DFT results

Compound & Space group & System & Functional & Remark & Volume per atom [Å^3/atom] \\
\hline
MnWPt10 & No. 12 & - & HSE06 & not the ground state; doubtful & 15.1 \\
TaRuN2 & No. 51 & - & MACE-MPA-0 (machine-learned potential) & - & 10.2 \\
MgB2Se2S2 & No. 8 & - & LDA & - & 17.7 \\
Sc2InAl2N5 & No. 160 & - & LDA & - & 10.1 \\
CaPtSiGe2 & No. 107 & (110)-plane biaxial strain: +2.4% & PET-OMat-S (machine-learned potential) & - & 19.9 \\
Ga4AlP2Sb3 & Cm & - & MS-B86bl & - & 25.5 \\
Tl2HgSiSe4 & No. 121 & (100)-plane biaxial strain: -1.5% & HSE06 & - & 27.6 \\
chalcopyrite LiInSe2 & No. 122 & - & r2SCAN & - & 26.3 \\